Formula, Symmetry, Theory, Bulk modulus B [GPa]
NiTa2O6, P42/mnm, r²SCAN+U, 210